Simulation summary

[r2SCAN molecular dynamics] initially bare TiN(100), then modified (added Cl: 2.8 per nm²), recoil ejection of Cl from the surface, kick along the outward normal to the Cl atom, which has 1 Cl-Ti bond to the surface and is outermost, 0.71 nm² cell at 0 K (remark: not checked against measurements): outward kinetic energy of escaped chlorine (estimated, 6.37 eV recoil) = 2.10 eV
[r2SCAN molecular dynamics] HCl-treated Si(111) (starting termination of one H per top Si, uptake of 0.9 HCl per nm²), recoil ejection of Cl from the surface, Cl recoil perpendicular to and away from the surface, site 0.15 Å below the outermost atom, 1 Cl–Si surface bond, cell area 1.15 nm², 0 K (remark: not checked against measurements): outward kinetic energy of escaped chlorine (estimated, 4.902 eV recoil) = 0.16 eV, outward kinetic energy of escaped chlorine (estimated, 6.13 eV recoil) = 1.57 eV
[r2SCAN molecular dynamics] Si0.5Ge0.5(100)-(2×1), with one H on each dimer atom, then modified (added HCl: 0.8 per nm²), recoil ejection of Cl from the surface, kick along the outward normal to the Cl atom, which has 1 Cl-Si bond to the surface and is outermost, 1.22 nm² cell at 0 K (remark: not checked against measurements): outward kinetic energy of escaped chlorine (estimated, 4.99 eV recoil) = 0.15 eV, outward kinetic energy of escaped chlorine (estimated, 6.113 eV recoil) = 1.48 eV